Computed values

With DFT (r2SCAN), we obtain for hexagonal Hf4InC2S (P-6m2) an ε″ (interband, 3 eV) of 11 and an ε″ (interband, 5 eV) of 8.8.
Calculations on hexagonal Th6PdSb2 (P-62m) with r2SCAN+rVV10 yield an ε″ (interband, 3 eV) of 9.8 and an ε″ (interband, 5 eV) of 9.4.
Calculations on tetragonal La2Ag3AuGa4 (P-4m2) with DFT (r2SCAN) yield an ε″ (interband, 0.5 eV) of 68, an ε″ (interband, 0.75 eV) of 40, an ε″ (interband, 1 eV) of 26, an ε″ (interband, 1.25 eV) of 21, an ε″ (interband, 1.5 eV) of 22 and an ε″ (interband, 2 eV) of 13.
Calculations on orthorhombic Fe2NiIr (Pmmm) with DFT (r2SCAN) yield an ε″ (interband, 0.5 eV) of 53, an ε″ (interband, 0.75 eV) of 30, an ε″ (interband, 1 eV) of 33, an ε″ (interband, 1.25 eV) of 40, an ε″ (interband, 1.5 eV) of 43 and an ε″ (interband, 2 eV) of 46.
Calculations on orthorhombic Ag3Au2Ge (Imma) with DFT (r2SCAN) yield an ε″ (interband, 0.5 eV) of 73, an ε″ (interband, 0.75 eV) of 44, an ε″ (interband, 1 eV) of 33, an ε″ (interband, 1.25 eV) of 27, an ε″ (interband, 1.5 eV) of 22 and an ε″ (interband, 2 eV) of 17.
Calculations on tetragonal YRhPdGe2 (P4/nmm) with DFT (r2SCAN) yield an ε″ (interband, 3 eV) of 10 and an ε″ (interband, 5 eV) of 8.0.
Calculations on monoclinic Cu7Au3Ga4 (C2/m) with DFT (r2SCAN) yield an ε″ (interband, 3 eV) of 11 and an ε″ (interband, 5 eV) of 6.3.
With DFT (r2SCAN), we obtain for Cu2Au4AlSb (R-3m) an ε″ (interband, 3 eV) of 10 and an ε″ (interband, 5 eV) of 5.3.